Relaxed structures from a DFT study of these cases:
- TiI4 adsorbed on a full inhibitor layer of butanethiol (bound by BuSH → C4H9S* + ½ H2; 5.7 per nm²) on bare Ru(0001)
- the reaction [C4H9S]* + TiI4 → I* + [C4H9S]TiI3 at a full inhibitor layer of butanethiol (bound by BuSH → C4H9S* + ½ H2; 5.7 per nm²) on bare Ru(0001)
- the reaction TiI4 → TiI3* + I* at a full inhibitor layer of butanethiol (bound by BuSH → C4H9S* + ½ H2; 5.7 per nm²) on bare Ru(0001)
- TiI4 adsorbed on a full inhibitor layer of butanethiol (bound by BuSH → C4H9S* + ½ H2; 5.7 per nm²), less one molecule per cell, on bare Ru(0001)
- the reaction [C4H9S]* + TiI4 → I* + [C4H9S]TiI3 at a full inhibitor layer of butanethiol (bound by BuSH → C4H9S* + ½ H2; 5.7 per nm²), less one molecule per cell, on bare Ru(0001)

They can include metastable forms and reference structures, such as a clean host or a free molecule. Learned potentials proposed many of the starting structures, and made any amorphous part.

A slab (C36H81I4Ru100S9Ti), relaxed in r2SCAN+rVV10 with the first 50 atoms held:
231
Lattice="13.485 0 0 -6.7425 11.6784 0 0 0 32.5" pbc="T T F"
Ru 0 1.557 6
Ru 2.697 1.557 6
Ru 5.394 1.557 6
Ru 8.091 1.557 6
Ru 10.788 1.557 6
Ru -1.349 3.893 6
Ru 1.348 3.893 6
Ru 4.045 3.893 6
Ru 6.742 3.893 6
Ru 9.439 3.893 6
Ru -2.697 6.229 6
Ru 0 6.229 6
Ru 2.697 6.229 6
Ru 5.394 6.229 6
Ru 8.091 6.229 6
Ru -4.046 8.564 6
Ru -1.349 8.564 6
Ru 1.348 8.564 6
Ru 4.045 8.564 6
Ru 6.742 8.564 6
Ru -5.394 10.9 6
Ru -2.697 10.9 6
Ru 0 10.9 6
Ru 2.697 10.9 6
Ru 5.394 10.9 6
Ru 1.348 0.779 8.126
Ru 4.045 0.779 8.126
Ru 6.742 0.779 8.126
Ru 9.439 0.779 8.126
Ru 12.136 0.779 8.126
Ru 0 3.114 8.126
Ru 2.697 3.114 8.126
Ru 5.394 3.114 8.126
Ru 8.091 3.114 8.126
Ru 10.788 3.114 8.126
Ru -1.349 5.45 8.126
Ru 1.348 5.45 8.126
Ru 4.045 5.45 8.126
Ru 6.742 5.45 8.126
Ru 9.439 5.45 8.126
Ru -2.697 7.786 8.126
Ru 0 7.786 8.126
Ru 2.697 7.786 8.126
Ru 5.394 7.786 8.126
Ru 8.091 7.786 8.126
Ru -4.046 10.121 8.126
Ru -1.349 10.121 8.126
Ru 1.348 10.121 8.126
Ru 4.045 10.121 8.126
Ru 6.742 10.121 8.126
Ru -0.011 1.562 10.239
Ru 2.699 1.554 10.216
Ru 5.395 1.557 10.247
Ru 10.781 1.555 10.248
Ru 1.348 3.903 10.226
Ru 0.008 6.238 10.236
Ru 2.687 6.227 10.237
Ru 5.408 6.23 10.238
Ru 8.094 6.224 10.249
Ru -4.048 8.573 10.243
Ru -1.345 8.562 10.247
Ru 1.354 8.568 10.246
Ru 4.046 8.559 10.224
Ru 6.749 8.566 10.249
Ru -5.38 10.896 10.24
Ru 2.696 10.91 10.245
Ru 8.085 1.561 10.256
Ru -1.351 3.89 10.261
Ru 4.063 3.884 10.259
Ru 6.741 3.886 10.276
Ru 9.44 3.878 10.267
Ru -2.691 6.227 10.251
Ru -2.722 10.877 10.266
Ru 0.002 10.905 10.257
Ru 5.393 10.904 10.253
Ru 1.342 0.776 12.263
Ru 4.033 0.765 12.278
Ru 6.77 0.766 12.324
Ru 9.451 0.788 12.336
Ru 12.103 0.775 12.327
Ru 0.022 3.104 12.309
Ru 2.7 3.101 12.294
Ru 8.117 3.127 12.317
Ru 1.35 5.45 12.318
Ru 4.057 5.45 12.272
Ru 9.429 5.426 12.278
Ru -1.357 5.462 12.311
Ru 6.758 5.451 12.317
Ru 2.672 7.747 12.305
Ru 8.05 7.742 12.312
Ru -2.649 7.758 12.308
Ru 0.018 7.767 12.285
Ru 5.408 7.782 12.3
Ru -1.314 10.069 12.319
Ru 1.325 10.114 12.316
Ru 4.036 10.108 12.304
Ru 6.718 10.143 12.322
Ru 5.392 3.102 12.42
Ru 10.78 3.165 12.377
Ru -4.037 10.158 12.551
S 1.419 3.914 14.047
S -4.037 8.334 13.989
S 4.026 8.472 13.995
S 5.296 1.355 14.057
S -5.617 11.167 14.112
S 10.75 1.064 14.252
S -1.922 4.399 14.305
S 0.06 9.864 14.265
I 5.358 4.959 14.595
H 1.21 7.86 15.025
H -2.921 6.403 15.063
H -0.533 7.747 15.328
H 4.193 10.592 15.299
C 0.336 8.41 15.387
H 3.68 0.347 15.453
H -0.101 0.965 15.514
H 1.628 1.343 15.52
H 9.545 5.028 15.519
C -2.917 5.404 15.488
H 2.599 11.326 15.543
C 0.901 0.539 15.633
C 3.677 11.504 15.583
C 4.451 1.078 15.703
C 1.468 4.728 15.709
H 2.383 5.328 15.69
H 0.603 5.395 15.691
H 6.044 9.146 15.688
C 4.144 8.167 15.805
C -4.38 8.352 15.79
H 3.981 2.042 15.924
I 8.102 2.71 15.855
H -5.202 9.058 15.904
H 3.779 7.148 15.956
H 6.137 7.438 16.046
H 8.729 7.351 16.013
C 5.577 8.348 16.278
H 3.447 8.865 16.273
H -2.37 8.004 16.446
H -2.799 9.695 16.36
H -0.83 11.414 16.523
C -3.182 8.707 16.643
C 5.324 0.6 16.842
H 0.566 3.111 16.78
H -1.278 5.862 16.8
C 0.554 8.961 16.79
H 1.341 9.723 16.757
C 10.871 0.332 16.943
H 2.324 3.148 16.879
C 1.427 3.776 16.884
C -2.282 5.427 16.871
H -4.661 10.996 16.92
C -5.659 11.439 16.916
H 10.738 1.416 17.011
H 7.114 10.611 16.951
H 11.942 0.145 17.052
H 6.046 1.373 17.101
H -0.351 9.477 17.121
H -1.427 3.473 17.229
H 1.784 7.32 17.409
H 10.335 3.561 17.478
H -2.877 6.124 17.469
C -2.219 4.111 17.636
H 0.097 7.148 17.819
C 0.916 7.871 17.786
C 5.681 8.677 17.765
H 5.381 9.715 17.92
H 3.296 10.27 17.907
H -2.822 11.038 17.897
H 6.738 8.618 18.05
H 9.09 0.049 18.111
C 4.493 0.268 18.078
H -0.076 1.094 18.148
H 1.629 1.453 18.105
H 0.448 5.184 18.149
C -3.567 8.649 18.124
C 3.375 11.346 18.093
C 0.917 0.631 18.157
H 3.759 1.063 18.241
Ti 7.338 3.608 18.181
C 1.334 4.55 18.198
H 2.187 5.232 18.27
S 7.992 5.737 18.295
H -4.201 7.772 18.272
H 3.79 7.837 18.418
H -4.191 9.509 18.374
I 4.789 3.864 18.568
H 5.152 6.731 18.55
C 4.852 7.773 18.662
H -1.641 9.331 18.84
H -1.88 7.593 18.976
C -2.037 4.346 19.128
C -2.376 8.563 19.063
C 1.197 8.376 19.195
H 1.997 9.119 19.202
H -0.526 11.16 19.152
C 5.344 0.118 19.33
H -1.177 4.984 19.342
H 0.385 3.042 19.437
C 4.048 11.573 19.439
C 1.258 3.694 19.454
H 10.564 4.839 19.531
H 7.25 10.655 19.512
H 5.015 11.068 19.485
C -5.621 11.559 19.467
H 10.965 0.958 19.614
H 2.143 3.066 19.574
H 0.314 8.843 19.634
H -4.579 11.26 19.593
H 5.717 1.087 19.658
H -1.906 3.411 19.677
H 4.958 8.048 19.714
H 7.332 7.467 19.78
H 1.5 7.556 19.85
C 7.603 6.425 19.963
H -2.678 8.692 20.105
H -1.968 11.364 20.155
H 0.854 0.507 20.32
I 8.325 2.436 20.277
H 1.182 4.327 20.341
H 6.719 5.912 20.346
H 3.435 11.201 20.264
H -3.823 6.76 20.474
C 8.762 6.347 20.937
H 8.979 5.301 21.169
H 8.248 8.157 21.983
C 8.461 7.109 22.224
H 7.551 6.707 22.682
H -2.956 7.445 22.78
C -3.869 7.03 23.214
H 9.823 5.994 23.489
H -4.086 7.583 24.128

A slab (C36H81I4Ru100S9Ti, net moment 0.8 μB), relaxed in r2SCAN+rVV10 with the first 50 atoms held:
231
Lattice="13.485 0 0 -6.7425 11.6784 0 0 0 32.5" pbc="T T F"
Ru 0 1.557 6
Ru 2.697 1.557 6
Ru 5.394 1.557 6
Ru 8.091 1.557 6
Ru 10.788 1.557 6
Ru -1.349 3.893 6
Ru 1.348 3.893 6
Ru 4.045 3.893 6
Ru 6.742 3.893 6
Ru 9.439 3.893 6
Ru -2.697 6.229 6
Ru 0 6.229 6
Ru 2.697 6.229 6
Ru 5.394 6.229 6
Ru 8.091 6.229 6
Ru -4.046 8.564 6
Ru -1.349 8.564 6
Ru 1.348 8.564 6
Ru 4.045 8.564 6
Ru 6.742 8.564 6
Ru -5.394 10.9 6
Ru -2.697 10.9 6
Ru 0 10.9 6
Ru 2.697 10.9 6
Ru 5.394 10.9 6
Ru 1.348 0.779 8.126
Ru 4.045 0.779 8.126
Ru 6.742 0.779 8.126
Ru 9.439 0.779 8.126
Ru 12.136 0.779 8.126
Ru 0 3.114 8.126
Ru 2.697 3.114 8.126
Ru 5.394 3.114 8.126
Ru 8.091 3.114 8.126
Ru 10.788 3.114 8.126
Ru -1.349 5.45 8.126
Ru 1.348 5.45 8.126
Ru 4.045 5.45 8.126
Ru 6.742 5.45 8.126
Ru 9.439 5.45 8.126
Ru -2.697 7.786 8.126
Ru 0 7.786 8.126
Ru 2.697 7.786 8.126
Ru 5.394 7.786 8.126
Ru 8.091 7.786 8.126
Ru -4.046 10.121 8.126
Ru -1.349 10.121 8.126
Ru 1.348 10.121 8.126
Ru 4.045 10.121 8.126
Ru 6.742 10.121 8.126
Ru -0.01 1.562 10.238
Ru 2.699 1.555 10.215
Ru 5.396 1.557 10.247
Ru 10.781 1.554 10.246
Ru 1.347 3.903 10.226
Ru 0.008 6.237 10.235
Ru 2.687 6.227 10.236
Ru 5.409 6.229 10.238
Ru 8.095 6.224 10.248
Ru -4.05 8.573 10.245
Ru -1.345 8.562 10.247
Ru 1.353 8.568 10.246
Ru 4.045 8.558 10.225
Ru 6.748 8.564 10.248
Ru -5.38 10.895 10.24
Ru 2.697 10.91 10.244
Ru 8.086 1.56 10.258
Ru -1.352 3.889 10.262
Ru 4.063 3.883 10.26
Ru 6.74 3.885 10.278
Ru 9.442 3.878 10.27
Ru -2.691 6.227 10.252
Ru -2.722 10.876 10.265
Ru 0.003 10.905 10.256
Ru 5.393 10.902 10.251
Ru 1.342 0.775 12.262
Ru 4.031 0.765 12.276
Ru 6.768 0.764 12.322
Ru 9.452 0.784 12.333
Ru 12.105 0.772 12.324
Ru 0.022 3.105 12.31
Ru 2.698 3.101 12.294
Ru 8.117 3.125 12.323
Ru 4.056 5.45 12.272
Ru 9.43 5.427 12.28
Ru -1.357 5.463 12.312
Ru 1.35 5.45 12.317
Ru 6.758 5.452 12.316
Ru 2.672 7.747 12.305
Ru 8.05 7.742 12.313
Ru -2.65 7.76 12.309
Ru 0.017 7.768 12.285
Ru 5.408 7.782 12.301
Ru -1.314 10.07 12.318
Ru 1.325 10.115 12.315
Ru 4.036 10.107 12.305
Ru 6.719 10.143 12.32
Ru 5.388 3.102 12.424
Ru 10.782 3.163 12.377
Ru -4.037 10.158 12.555
S 1.416 3.917 14.047
S -4.038 8.332 13.992
S 4.025 8.471 13.996
S 5.295 1.353 14.054
S -5.618 11.166 14.112
S 10.756 1.067 14.242
S -1.933 4.406 14.303
S 0.059 9.86 14.261
I 5.363 4.955 14.585
H 1.209 7.858 15.026
H -2.933 6.405 15.065
H -0.534 7.748 15.332
H 4.185 10.6 15.295
C 0.336 8.409 15.388
H 3.69 0.348 15.458
H -0.093 0.963 15.518
H 1.636 1.34 15.521
H 9.537 5.023 15.524
C -2.927 5.406 15.49
H 2.597 11.349 15.543
C 0.908 0.537 15.636
C 3.677 11.516 15.58
C 4.459 1.082 15.706
C 1.458 4.726 15.712
H 2.374 5.325 15.697
H 0.594 5.394 15.69
H 6.046 9.151 15.687
I 8.105 2.704 15.844
C 4.147 8.169 15.806
C -4.378 8.354 15.793
H 3.988 2.046 15.924
H -5.2 9.06 15.906
H 3.782 7.151 15.958
H 6.142 7.442 16.048
H 8.732 7.354 16.02
C 5.58 8.353 16.277
H 3.449 8.867 16.272
H -2.367 8.008 16.448
H -2.795 9.699 16.358
H -0.812 11.43 16.529
C -3.179 8.712 16.643
C 5.335 0.612 16.844
H 0.552 3.106 16.776
H -1.288 5.869 16.802
C 0.555 8.964 16.789
H 1.343 9.725 16.755
C 10.877 0.343 16.938
H 2.311 3.149 16.886
C 1.411 3.773 16.885
C -2.292 5.431 16.872
H -4.652 10.996 16.924
C -5.651 11.437 16.919
H 11.948 0.153 17.044
H 10.744 1.426 17.008
H 7.122 10.608 16.954
H 6.049 1.392 17.103
H -0.349 9.482 17.12
H -1.436 3.479 17.242
H 1.784 7.321 17.408
H 10.325 3.569 17.485
H -2.891 6.127 17.467
C -2.229 4.119 17.643
H 0.097 7.152 17.818
C 0.917 7.874 17.785
C 5.682 8.683 17.765
H 5.385 9.723 17.917
H 3.3 10.281 17.902
H -2.808 11.044 17.898
H 9.098 0.064 18.11
C 4.504 0.276 18.079
H -0.07 1.091 18.149
H 1.634 1.453 18.106
H 0.423 5.181 18.144
H 6.738 8.619 18.051
C -3.563 8.657 18.125
C 3.382 11.357 18.089
C 0.923 0.63 18.159
H 3.769 1.07 18.243
Ti 7.336 3.621 18.217
C 1.309 4.549 18.197
H 2.162 5.23 18.273
S 7.984 5.764 18.325
H -4.198 7.781 18.275
H 3.788 7.846 18.417
H -4.185 9.519 18.374
I 4.76 3.885 18.553
H 5.151 6.741 18.555
C 4.85 7.783 18.662
H -1.635 9.34 18.841
H -1.877 7.601 18.977
C -2.051 4.361 19.135
C -2.371 8.571 19.063
C 1.199 8.38 19.193
H 1.999 9.122 19.2
H -0.514 11.171 19.151
C 5.358 0.13 19.329
H -1.193 5.001 19.349
H 0.357 3.041 19.435
C 4.059 11.582 19.432
C 1.231 3.693 19.453
H 10.547 4.855 19.532
H 7.26 10.653 19.515
H 5.027 11.077 19.475
C -5.614 11.559 19.469
H 10.974 0.967 19.607
H 2.117 3.068 19.574
H 0.317 8.847 19.634
H -4.57 11.263 19.596
H 5.733 1.1 19.653
H -1.923 3.43 19.688
H 4.954 8.062 19.713
H 7.334 7.504 19.812
H 1.502 7.559 19.848
C 7.601 6.458 19.988
H -2.673 8.701 20.104
H -1.953 11.38 20.157
H 0.859 0.508 20.321
I 8.346 2.443 20.323
H 1.153 4.326 20.339
H 3.449 11.21 20.258
H 6.715 5.951 20.375
H -3.824 6.785 20.502
C 8.758 6.374 20.964
H 8.972 5.326 21.192
H 8.25 8.182 22.016
C 8.463 7.133 22.254
H 7.553 6.731 22.712
H -2.952 7.466 22.807
C -3.866 7.052 23.242
H 9.826 6.015 23.514
H -4.08 7.604 24.158

A slab (C32H72IRu100S8), relaxed in r2SCAN+rVV10 with the first 50 atoms held:
213
Lattice="13.485 0 0 -6.7425 11.6784 0 0 0 32.5" pbc="T T F"
Ru 0 1.557 6
Ru 2.697 1.557 6
Ru 5.394 1.557 6
Ru 8.091 1.557 6
Ru 10.788 1.557 6
Ru -1.349 3.893 6
Ru 1.348 3.893 6
Ru 4.045 3.893 6
Ru 6.742 3.893 6
Ru 9.439 3.893 6
Ru -2.697 6.229 6
Ru 0 6.229 6
Ru 2.697 6.229 6
Ru 5.394 6.229 6
Ru 8.091 6.229 6
Ru -4.046 8.564 6
Ru -1.349 8.564 6
Ru 1.348 8.564 6
Ru 4.045 8.564 6
Ru 6.742 8.564 6
Ru -5.394 10.9 6
Ru -2.697 10.9 6
Ru 0 10.9 6
Ru 2.697 10.9 6
Ru 5.394 10.9 6
Ru 1.348 0.779 8.126
Ru 4.045 0.779 8.126
Ru 6.742 0.779 8.126
Ru 9.439 0.779 8.126
Ru 12.136 0.779 8.126
Ru 0 3.114 8.126
Ru 2.697 3.114 8.126
Ru 5.394 3.114 8.126
Ru 8.091 3.114 8.126
Ru 10.788 3.114 8.126
Ru -1.349 5.45 8.126
Ru 1.348 5.45 8.126
Ru 4.045 5.45 8.126
Ru 6.742 5.45 8.126
Ru 9.439 5.45 8.126
Ru -2.697 7.786 8.126
Ru 0 7.786 8.126
Ru 2.697 7.786 8.126
Ru 5.394 7.786 8.126
Ru 8.091 7.786 8.126
Ru -4.046 10.121 8.126
Ru -1.349 10.121 8.126
Ru 1.348 10.121 8.126
Ru 4.045 10.121 8.126
Ru 6.742 10.121 8.126
Ru 10.785 1.546 10.237
Ru -0.009 1.56 10.24
Ru 2.701 1.556 10.231
Ru 5.396 1.557 10.244
Ru 8.09 1.558 10.238
Ru 1.349 3.903 10.228
Ru 9.441 3.88 10.248
Ru -2.691 6.23 10.246
Ru 0.006 6.235 10.24
Ru 2.691 6.228 10.247
Ru 5.407 6.231 10.241
Ru 8.092 6.229 10.25
Ru -4.046 8.571 10.241
Ru -1.346 8.563 10.245
Ru 4.047 8.559 10.229
Ru -5.376 10.893 10.244
Ru 2.699 10.905 10.248
Ru -1.343 3.896 10.252
Ru 4.061 3.885 10.262
Ru 6.736 3.889 10.266
Ru 1.357 8.566 10.25
Ru 6.752 8.566 10.256
Ru -2.724 10.875 10.281
Ru 0.005 10.899 10.25
Ru 5.394 10.903 10.258
Ru 1.338 0.771 12.269
Ru 4.014 0.758 12.3
Ru 6.79 0.767 12.307
Ru 9.448 0.79 12.341
Ru 12.096 0.788 12.33
Ru 0.014 3.105 12.308
Ru 2.692 3.108 12.305
Ru 8.124 3.126 12.28
Ru 10.79 3.159 12.322
Ru 4.058 5.449 12.279
Ru 9.425 5.418 12.266
Ru -1.383 5.474 12.327
Ru 1.345 5.453 12.319
Ru 6.767 5.45 12.311
Ru 8.055 7.743 12.321
Ru -2.64 7.759 12.311
Ru 0.022 7.754 12.277
Ru 2.678 7.753 12.319
Ru 5.404 7.784 12.305
Ru -1.302 10.072 12.324
Ru 1.319 10.122 12.32
Ru 4.04 10.112 12.31
Ru 6.72 10.135 12.323
Ru 5.404 3.118 12.438
Ru -4.036 10.152 12.604
S 5.381 1.372 13.977
S -4.01 8.296 14.01
S 4.046 8.481 14.031
S 1.393 3.926 14.051
S -5.578 11.152 14.123
S 10.743 1.043 14.269
S -2.072 4.329 14.272
S 0.057 10.001 14.295
I 5.419 4.891 14.621
H 9.321 5.486 14.886
H 1.142 7.914 14.916
H -0.585 7.873 15.299
C 0.315 8.495 15.336
H 9.418 3.808 15.442
C 9.976 4.748 15.362
H 2.093 1.145 15.547
H 0.32 1.212 15.501
H 2.246 5.566 15.525
H 4.793 10.778 15.455
H 3.019 10.888 15.497
C 1.181 0.551 15.644
H 6.316 7.598 15.62
C 3.949 11.45 15.607
C 1.504 4.781 15.692
C 5.31 1.42 15.806
H 7.102 2.607 15.816
H 0.522 5.246 15.825
C 4.245 8.085 15.834
C -4.303 8.33 15.824
H 3.878 7.062 15.939
H 8.29 8.946 15.944
H 4.512 2.131 16.036
H 4.998 0.416 16.106
H 8.923 7.301 16.082
H 6.007 9.257 16.057
C 5.692 8.23 16.261
H 7.316 0.98 16.437
C 6.63 1.834 16.433
H -2.232 8.287 16.398
H 3.586 8.764 16.381
H -2.935 9.887 16.382
H 2.799 3.326 16.576
H -2.411 6.123 16.598
C -3.14 8.842 16.646
C 10.464 5.22 16.725
C 0.638 8.969 16.744
H 1.529 9.607 16.704
C 1.884 3.87 16.839
C 10.778 0.505 16.934
H 11.681 1.128 16.94
C -5.623 11.453 16.942
H 9.935 1.201 17.012
H 1.101 3.122 16.984
H -1.328 3.914 16.953
H -4.763 10.785 17.001
H 6.965 10.824 16.957
H -0.17 9.608 17.118
H 1.594 7.123 17.212
H 9.588 5.519 17.32
C -2.23 4.182 17.512
H 6.776 5.911 17.472
H 10.663 3.265 17.585
H 5.038 5.898 17.74
C 0.883 7.802 17.687
C 5.926 7.889 17.737
C 6.412 2.377 17.843
H 5.719 3.226 17.783
H -0.047 7.229 17.796
H 8.206 3.586 17.896
H 2.852 5.434 17.946
C 5.968 6.394 18.03
H 6.876 8.339 18.049
H 4.875 10.544 18.04
H 2.015 1.304 18.147
H 0.265 1.36 18.122
C 2.115 4.645 18.135
C -3.441 8.704 18.139
C 4.05 11.258 18.144
C 1.121 0.676 18.171
H 3.131 10.662 18.157
H -4.425 9.135 18.348
H 1.191 5.156 18.419
H -3.52 7.641 18.388
H 5.152 8.363 18.351
H 5.918 1.617 18.46
C 7.707 2.825 18.503
H 8.398 1.986 18.611
H -2.278 10.423 18.775
C -1.866 4.67 18.907
H -1.288 5.598 18.864
H -1.424 8.885 18.906
H 3.489 3.213 19.02
H 2.405 8.67 18.958
C -2.396 9.364 19.026
H 6.13 6.203 19.093
C 1.417 8.212 19.052
C 2.594 3.779 19.293
C 10.934 0.334 19.46
H 11.848 0.932 19.47
H 7.533 3.246 19.495
H -1.27 3.933 19.45
H -2.764 4.872 19.499
H 0.764 8.941 19.539
H 6.982 10.876 19.495
C -5.658 11.57 19.476
H 10.097 1.017 19.617
H 1.827 3.064 19.597
H -4.744 10.988 19.608
H 1.514 7.351 19.718
H -2.67 9.299 20.081
H 2.84 4.391 20.163
H 0.988 0.555 20.338
H 4.23 11.331 20.313

A slab (C36H81I4Ru100S9Ti, net moment 0.9 μB), relaxed in r2SCAN+rVV10 with the first 50 atoms held:
231
Lattice="13.485 0 0 -6.7425 11.6784 0 0 0 32.5" pbc="T T F"
Ru 0 1.557 6
Ru 2.697 1.557 6
Ru 5.394 1.557 6
Ru 8.091 1.557 6
Ru 10.788 1.557 6
Ru -1.349 3.893 6
Ru 1.348 3.893 6
Ru 4.045 3.893 6
Ru 6.742 3.893 6
Ru 9.439 3.893 6
Ru -2.697 6.229 6
Ru 0 6.229 6
Ru 2.697 6.229 6
Ru 5.394 6.229 6
Ru 8.091 6.229 6
Ru -4.046 8.564 6
Ru -1.349 8.564 6
Ru 1.348 8.564 6
Ru 4.045 8.564 6
Ru 6.742 8.564 6
Ru -5.394 10.9 6
Ru -2.697 10.9 6
Ru 0 10.9 6
Ru 2.697 10.9 6
Ru 5.394 10.9 6
Ru 1.348 0.779 8.126
Ru 4.045 0.779 8.126
Ru 6.742 0.779 8.126
Ru 9.439 0.779 8.126
Ru 12.136 0.779 8.126
Ru 0 3.114 8.126
Ru 2.697 3.114 8.126
Ru 5.394 3.114 8.126
Ru 8.091 3.114 8.126
Ru 10.788 3.114 8.126
Ru -1.349 5.45 8.126
Ru 1.348 5.45 8.126
Ru 4.045 5.45 8.126
Ru 6.742 5.45 8.126
Ru 9.439 5.45 8.126
Ru -2.697 7.786 8.126
Ru 0 7.786 8.126
Ru 2.697 7.786 8.126
Ru 5.394 7.786 8.126
Ru 8.091 7.786 8.126
Ru -4.046 10.121 8.126
Ru -1.349 10.121 8.126
Ru 1.348 10.121 8.126
Ru 4.045 10.121 8.126
Ru 6.742 10.121 8.126
Ru 10.791 1.542 10.236
Ru 2.702 1.559 10.233
Ru 5.393 1.561 10.249
Ru 1.347 3.898 10.237
Ru 0.007 6.235 10.23
Ru 2.686 6.228 10.239
Ru 5.404 6.229 10.24
Ru 8.098 6.225 10.239
Ru -4.049 8.554 10.23
Ru 1.35 8.567 10.244
Ru 4.047 8.558 10.229
Ru 6.747 8.558 10.249
Ru -5.383 10.9 10.242
Ru -2.697 10.896 10.222
Ru 2.706 10.904 10.241
Ru -0.013 1.551 10.271
Ru 8.079 1.556 10.257
Ru -1.339 3.872 10.266
Ru 4.056 3.883 10.266
Ru 6.74 3.89 10.269
Ru 9.437 3.887 10.257
Ru -2.697 6.225 10.255
Ru -1.346 8.555 10.254
Ru 0.003 10.904 10.255
Ru 5.392 10.921 10.286
Ru 1.354 0.746 12.295
Ru 4.008 0.747 12.287
Ru 6.768 0.776 12.321
Ru 9.442 0.773 12.304
Ru 0.013 3.132 12.335
Ru 2.682 3.111 12.317
Ru 8.099 3.117 12.314
Ru 10.782 3.102 12.312
Ru 9.477 5.4 12.326
Ru -1.363 5.475 12.317
Ru 1.337 5.453 12.314
Ru 4.053 5.452 12.27
Ru 6.76 5.456 12.296
Ru -2.68 7.783 12.325
Ru 0.016 7.759 12.279
Ru 2.673 7.758 12.312
Ru 5.405 7.778 12.311
Ru 8.079 7.768 12.312
Ru -4.017 10.13 12.298
Ru -1.314 10.081 12.31
Ru 1.323 10.114 12.319
Ru 4.02 10.093 12.312
Ru 6.765 10.096 12.301
Ru 5.384 3.119 12.434
Ru 12.152 0.733 12.576
S 4.02 8.485 14.018
S -4.101 8.607 14.004
S 5.235 1.419 14.05
S 1.393 3.982 14.089
S -2.626 4.812 14.147
S 0.233 0.051 14.161
S 10.563 1.217 14.239
S 0.029 10.019 14.267
I 5.384 5.015 14.552
H 1.12 8.024 15.116
H -2.832 6.84 15.285
H -0.64 7.932 15.331
H 3.921 10.738 15.278
C 0.232 8.586 15.423
H 3.411 1.046 15.505
H 1.122 1.786 15.507
H 2.37 11.554 15.535
H 2.574 5.363 15.62
C 3.456 11.672 15.588
C 0.367 1.034 15.73
C 4.374 1.522 15.704
C 1.592 4.892 15.709
H 0.827 5.67 15.665
C -2.95 5.823 15.652
H 6.047 9.055 15.702
H -0.597 1.535 15.847
C 4.086 8.215 15.846
C -4.541 8.735 15.778
H -5.332 9.486 15.801
H 4.221 2.588 15.885
I 8.081 2.909 15.855
H 9.487 5.643 15.898
H 3.675 7.216 16.01
H 8.516 7.768 16.052
H 6.023 7.402 16.28
H 3.398 8.949 16.274
C 5.51 8.365 16.363
H -2.963 10.072 16.373
H -1.25 11.559 16.53
H -1.004 5.742 16.56
H -2.569 8.376 16.552
C -3.378 9.103 16.673
C 5.124 0.862 16.841
C -2.046 5.551 16.834
C 0.385 9.164 16.824
H 1.169 9.928 16.808
H -4.978 11.501 16.806
C 0.737 0.179 16.926
H 2.285 3.287 16.945
H -1.575 3.447 16.93
H 0.535 3.489 16.938
C 10.655 0.454 16.96
C 1.482 4.033 16.95
H 6.845 10.969 16.961
H 11.717 0.241 17.077
H 6.008 1.454 17.078
H 10.537 1.537 17.059
H -0.535 9.682 17.107
H 10.271 3.834 17.356
C -2.183 4.175 17.477
H 1.596 7.543 17.515
H -2.315 6.305 17.584
C 5.582 8.89 17.794
H 5.234 9.925 17.796
H -0.107 7.372 17.874
C 0.713 8.096 17.854
H 3.046 10.382 17.869
H -3.173 11.565 17.962
H 8.863 0.171 18.117
C 4.247 0.732 18.087
H 6.638 8.922 18.086
C -3.833 9.11 18.131
C 3.141 11.451 18.087
C 0.599 0.963 18.232
H 3.612 1.619 18.18
H 1.29 1.803 18.21
C 1.561 4.867 18.23
H 2.437 5.521 18.181
H -0.405 1.4 18.272
Ti 7.537 3.863 18.278
H 0.697 5.531 18.264
H -4.497 8.257 18.278
H -4.435 9.999 18.323
I 4.98 4.308 18.391
S 8.368 5.943 18.483
H 3.737 8.028 18.557
C 4.796 8.096 18.822
H 5.178 7.079 18.905
H -1.927 9.774 18.913
C -1.846 4.196 18.96
H -2.2 8.04 19.059
C -2.683 9.019 19.118
H -0.905 4.707 19.153
H -0.859 11.541 19.231
C 0.952 8.628 19.26
H 1.784 9.333 19.285
C 5.068 0.58 19.36
H -1.779 3.189 19.38
C 3.82 11.622 19.438
C 0.852 0.159 19.501
H 2.467 3.364 19.52
C 1.615 4.046 19.513
H -2.628 4.727 19.507
H 7.035 10.898 19.505
H 4.779 11.102 19.464
H 10.751 0.998 19.65
H 5.523 1.53 19.636
H 0.711 3.451 19.649
H 0.071 9.145 19.646
H -4.833 11.597 19.62
H 4.854 8.563 19.808
H 7.55 7.668 19.924
H 1.186 7.813 19.949
C 7.826 6.624 20.104
H -3.022 9.162 20.147
H 4.456 0.246 20.201
H 3.203 11.234 20.251
H 0.547 0.729 20.38
I 8.305 2.587 20.433
H 1.716 4.701 20.381
H 6.925 6.096 20.423
H -3.644 6.97 20.761
C 8.918 6.534 21.155
H 9.134 5.482 21.362
H 8.306 8.299 22.224
C 8.527 7.248 22.445
H 7.599 6.814 22.832
H -2.936 7.611 23.138
C -3.864 7.162 23.5
H 9.836 6.121 23.754
H -4.15 7.678 24.418
